{"compound": "rutile SnO2", "space_group": "P42/mnm", "system": "Ag on Sn's site, in its lowest form at each charge", "method": "DFT (r2SCAN)", "remark": "the supercell may bias an open shell's anisotropy; not checked against measurements", "lowest eigenvalue of the elastic dipole tensor in charge state 0 (positive for lattice expansion) [eV]": -3.6, "intermediate eigenvalue of the elastic dipole tensor in charge state 0 (positive for lattice expansion) [eV]": -1.2, "highest principal component of the elastic dipole tensor, P_max (charge state 0, positive for expansion of the host) [eV]": 4.5}
{"compound": "4H-carborundum", "space_group": "#186", "system": "complex of the H interstitial and the H interstitial (H_i–H_i), lowest formation energy configuration for each q", "method": "hybrid DFT (HSE06)", "remark": "not checked against measurements", "lowest eigenvalue of the elastic dipole tensor in charge state 0 (positive for lattice expansion) [eV]": 5.2, "intermediate eigenvalue of the elastic dipole tensor in charge state 0 (positive for lattice expansion) [eV]": 7.0, "highest principal component of the elastic dipole tensor, P_max (charge state 0, positive for expansion of the host) [eV]": 7.0}
{"compound": "alpha-gallium(III) nitride", "system": "H interstitial (H_i), lowest formation energy configuration for each q", "method": "hybrid DFT (HSE06)", "remark": "not checked against measurements", "lowest principal value of the force dipole tensor at defect charge q = -1, Fermi level at the top of the valence band (positive when it dilates the crystal) [eV]": 2.9, "middle principal elastic dipole moment at charge -1, Fermi level at VBM (sign convention: positive expands the crystal) [eV]": 2.9, "largest principal value of the elastic dipole tensor in charge state -1 with the Fermi level at the VBM (positive for lattice expansion) [eV]": 8.7}
{"compound": "c-elemental silicon", "system": "complex of a substitutional As atom and a substitutional As atom (AsSi–AsSi), lowest formation energy configuration for each q", "method": "DD-r2SCAN", "remark": "the pair may not be bound", "lowest principal value of the force dipole tensor at defect charge q = +1, Fermi level at the top of the valence band (positive when it dilates the crystal) [eV]": 0.9, "middle principal elastic dipole moment at charge +1, Fermi level at VBM (sign convention: positive expands the crystal) [eV]": 0.9, "largest principal value of the elastic dipole tensor in charge state +1 with the Fermi level at the VBM (positive for lattice expansion) [eV]": 9.9}
{"compound": "β-gallia", "space_group": "#12", "system": "complex of O-site C and O-site N (CO–NO), lowest formation energy configuration for each q", "method": "DD-r2SCAN", "remark": "not checked against measurements", "lowest principal value of the force dipole tensor at defect charge q = -1, Fermi level at the top of the valence band (positive when it dilates the crystal) [eV]": -5.0, "middle principal elastic dipole moment at charge -1, Fermi level at VBM (sign convention: positive expands the crystal) [eV]": 11.0, "largest principal value of the elastic dipole tensor in charge state -1 with the Fermi level at the VBM (positive for lattice expansion) [eV]": 13.9}
{"compound": "beta-trisilicon tetranitride", "system": "complex of N-site O and Si-site P (ON–PSi), lowest formation energy configuration for each q", "method": "DFT (r2SCAN)", "remark": "not checked against measurements", "lowest eigenvalue of the elastic dipole tensor in charge state 0 (positive for lattice expansion) [eV]": -8.0, "intermediate eigenvalue of the elastic dipole tensor in charge state 0 (positive for lattice expansion) [eV]": 0.6, "highest principal component of the elastic dipole tensor, P_max (charge state 0, positive for expansion of the host) [eV]": 7.4}
{"compound": "hafnium zirconate", "space_group": "#7", "system": "Li interstitial (Li_i), ordered alloy, at the energy minimum of the migration path", "method": "DFT (r2SCAN)", "remark": "a rival form or path lies close; not checked against measurements", "lowest principal value of the force dipole tensor at defect charge q = +1, Fermi level at the top of the valence band (positive when it dilates the crystal) [eV]": 3.0, "middle principal elastic dipole moment at charge +1, Fermi level at VBM (sign convention: positive expands the crystal) [eV]": 4.4, "largest principal value of the elastic dipole tensor in charge state +1 with the Fermi level at the VBM (positive for lattice expansion) [eV]": 11.5}
{"compound": "alpha-quartz silicon dioxide", "space_group": "#154", "system": "Au interstitial (Au_i), lowest formation energy configuration for each q", "method": "DD-r2SCAN", "remark": "a doubtful state; not checked against measurements", "lowest principal value of the force dipole tensor at defect charge q = -1, Fermi level at the top of the valence band (positive when it dilates the crystal) [eV]": 1.0, "middle principal elastic dipole moment at charge -1, Fermi level at VBM (sign convention: positive expands the crystal) [eV]": 13.2, "largest principal value of the elastic dipole tensor in charge state -1 with the Fermi level at the VBM (positive for lattice expansion) [eV]": 17.1}
{"compound": "rutile GeO2", "space_group": "P42/mnm", "system": "Zn on Ge's site, in its lowest form at each charge", "method": "HSEsol", "remark": "not checked against measurements", "lowest principal value of the force dipole tensor at defect charge q = -2, Fermi level at the top of the valence band (positive when it dilates the crystal) [eV]": 7.9, "middle principal elastic dipole moment at charge -2, Fermi level at VBM (sign convention: positive expands the crystal) [eV]": 13.7, "largest principal value of the elastic dipole tensor in charge state -2 with the Fermi level at the VBM (positive for lattice expansion) [eV]": 16.5}
{"compound": "theta-aluminium oxide", "system": "As interstitial (As_i), lowest-energy structure on the migration pathway", "method": "hybrid DFT (HSE06)", "remark": "a rival form or path lies close; not checked against measurements", "lowest principal value of the force dipole tensor at defect charge q = -1, Fermi level at the top of the valence band (positive when it dilates the crystal) [eV]": 30.0, "middle principal elastic dipole moment at charge -1, Fermi level at VBM (sign convention: positive expands the crystal) [eV]": 32.0, "largest principal value of the elastic dipole tensor in charge state -1 with the Fermi level at the VBM (positive for lattice expansion) [eV]": 44.4}
{"compound": "hafnium dioxide", "space_group": "#29", "system": "complex of Hf-site Ti and a Hf vacancy (TiHf–VHf), lowest formation energy configuration for each q", "method": "DFT (r2SCAN)", "remark": "not checked against measurements", "lowest principal value of the force dipole tensor at defect charge q = -2, Fermi level at the top of the valence band (positive when it dilates the crystal) [eV]": -7.4, "middle principal elastic dipole moment at charge -2, Fermi level at VBM (sign convention: positive expands the crystal) [eV]": 4.5, "largest principal value of the elastic dipole tensor in charge state -2 with the Fermi level at the VBM (positive for lattice expansion) [eV]": 13.6}
{"compound": "monoclinic ZrO2", "space_group": "P21/c", "system": "Co on Zr's site, in its lowest form at each charge", "method": "DD-r2SCAN", "remark": "the supercell may bias an open shell's anisotropy; not checked against measurements", "lowest principal value of the force dipole tensor at defect charge q = -1, Fermi level at the top of the valence band (positive when it dilates the crystal) [eV]": -8.5, "middle principal elastic dipole moment at charge -1, Fermi level at VBM (sign convention: positive expands the crystal) [eV]": -2.4, "largest principal value of the elastic dipole tensor in charge state -1 with the Fermi level at the VBM (positive for lattice expansion) [eV]": -0.5}
{"compound": "bixbyite In2O3", "space_group": "Ia-3", "system": "Li on In's site, in its lowest form at each charge", "method": "DFT (r2SCAN)", "remark": "not checked against measurements", "lowest principal value of the force dipole tensor at defect charge q = -2, Fermi level at the top of the valence band (positive when it dilates the crystal) [eV]": -0.9, "middle principal elastic dipole moment at charge -2, Fermi level at VBM (sign convention: positive expands the crystal) [eV]": -0.1, "largest principal value of the elastic dipole tensor in charge state -2 with the Fermi level at the VBM (positive for lattice expansion) [eV]": 0.4}
{"compound": "rock-salt magnesia", "system": "Mg-site Mn (MnMg), lowest formation energy configuration for each q", "method": "hybrid DFT (HSE06)", "remark": "the supercell may bias an open shell's anisotropy; not checked against measurements", "lowest principal value of the force dipole tensor at defect charge q = +1, Fermi level at the top of the valence band (positive when it dilates the crystal) [eV]": -1.2, "middle principal elastic dipole moment at charge +1, Fermi level at VBM (sign convention: positive expands the crystal) [eV]": -1.2, "largest principal value of the elastic dipole tensor in charge state +1 with the Fermi level at the VBM (positive for lattice expansion) [eV]": 4.4}
{"compound": "InGaZnO4", "space_group": "P2/m", "system": "Re on Ga's site, with its cations ordered, in its lowest form at each charge", "method": "hybrid DFT (HSE06)", "remark": "not checked against measurements", "lowest principal value of the force dipole tensor at defect charge q = +4, Fermi level at the top of the valence band (positive when it dilates the crystal) [eV]": 13.8, "middle principal elastic dipole moment at charge +4, Fermi level at VBM (sign convention: positive expands the crystal) [eV]": 21.0, "largest principal value of the elastic dipole tensor in charge state +4 with the Fermi level at the VBM (positive for lattice expansion) [eV]": 33.0}
{"compound": "wurtzite aluminium nitride", "system": "complex of Al-site B and Al-site Ge (BAl–GeAl), lowest formation energy configuration for each q", "method": "DFT (r2SCAN)", "remark": "not checked against measurements", "lowest principal value of the force dipole tensor at defect charge q = -1, Fermi level at the top of the valence band (positive when it dilates the crystal) [eV]": -2.7, "middle principal elastic dipole moment at charge -1, Fermi level at VBM (sign convention: positive expands the crystal) [eV]": -0.6, "largest principal value of the elastic dipole tensor in charge state -1 with the Fermi level at the VBM (positive for lattice expansion) [eV]": 17.9}